First-principles data

Crystal & Space group & Method & Ni-sublattice mean force constant at the r2SCAN level [N/m] \\
\hline
Be$_2$NiCo$_2$B & P$\bar{3}$m1, trigonal & r2SCAN, harmonic & 242 \\